First-principles data

Compound & Case & Theory & Remark & Shift of the electron barrier (positive if the effective work function rises) [eV] \\
\hline
F_O substitution in the TiN(001)/amorphous HfO2/TiN(001) sandwich containing 5.2 extra O per nm² & interface 1, 1.9 Å from the electrode's outermost plane, site bonded to 1 Hf and 1 Ti, 8.6×10¹³ /cm² & HSE06 & one site in one model; only its sign was checked against measurements & -0.11 \\